## BiInO4 (Cmmm)
HSE06 results
mean atomic volume: 13.2 Å³/atom

## SrRhBi2 (Cmcm)
r²SCAN results
mean atomic volume: 28.8 Å³/atom

## CaCo2As2 (I4/mmm)
r²SCAN results
mean atomic volume: 16.2 Å³/atom

## orthorhombic Y3Ge5
r²SCAN results
mean atomic volume: 21.5 Å³/atom